DFT results

At the r²SCAN with HSE06 band edges level, La on the Ba site (LaBa) in orthorhombic BaNiO2 (Cmcm) (in the growth regime where the defect forms most readily) (remark: further charges may be stable) shows a defect formation energy with EF halfway between the VBM and CBM of 1.02 eV. According to r²SCAN with HSE06 band edges, vanadium on the Mg site in orthorhombic magnesium diselenite (Pbcn) (in the growth regime where the defect forms most readily) has a defect formation energy with EF halfway between the VBM and CBM of 1.38 eV. At the r²SCAN with HSE06 band edges level, Al on the Sn site (AlSn) in trigonal BiSnSbO6 (P312) (in the growth regime where the defect forms most readily) (remark: further charges may be stable) shows a defect formation energy with EF halfway between the VBM and CBM of 0.06 eV. According to r²SCAN with HSE06 band edges, Eu on the Ba site (EuBa) in rhombohedral barium orthophosphate (R-3m) (3a site (0, 0, 0), most favorable growth conditions for the defect) has a defect formation energy with EF halfway between the VBM and CBM of 0.32 eV. According to r²SCAN with HSE06 band edges, S on O's site in SrNb2O4 (Pbcm) (site 4d at 0.49 0.65 0.25, in the growth that favours it most) has a defect formation energy with EF halfway between the VBM and CBM of 0.64 eV. According to r²SCAN with HSE06 band edges, Sb on the Ge site (SbGe) in monoclinic SrGa2Ge2O8 (P21/c) (4e site at (0.44, 0.7, 0.06), most favorable growth conditions for the defect) has a defect formation energy with EF halfway between the VBM and CBM of 0.91 eV. At the r²SCAN with HSE06 band edges level, Sb on the Ge site (SbGe) in melilite-type Ba2MgGe2O7 (in the growth regime where the defect forms most readily) shows a defect formation energy with EF halfway between the VBM and CBM of 0.99 eV. According to r²SCAN with HSE06 band edges, vanadium on the Mg site in perovskite potassium magnesium fluoride (in the growth regime where the defect forms most readily) has a defect formation energy with EF halfway between the VBM and CBM of -0.56 eV. According to r²SCAN with HSE06 band edges, Mg on the Ga site (MgGa) in monoclinic GaAl2N3 (Cm) (2a site (0.33, 0, 0.66), most favorable growth conditions for the defect) (remark: further charges may be stable) has a defect formation energy with EF halfway between the VBM and CBM of 0.69 eV. At the r²SCAN with HSE06 band edges level, the Cd self-interstitial (Cd_i) in monteponite (cadmium oxide) (in the growth regime where the defect forms most readily) (remark: further charges may be stable) shows a defect formation energy with EF halfway between the VBM and CBM of 1.40 eV. At the r²SCAN with HSE06 band edges level, N on the O site (NO) in monoclinic La3SbO3 (C2/m) (4i site, fractional coordinates 0.34, 0, 0.99, growth regime where this defect forms most readily) shows a defect formation energy with EF halfway between the VBM and CBM of -0.61 eV. At the r²SCAN with HSE06 band edges level, W on the Sb site (WSb) in trigonal BaBiSbO6 (P-31c) (reservoirs: phases into which the host would decompose) shows a defect formation energy with EF halfway between the VBM and CBM of 0.64 eV.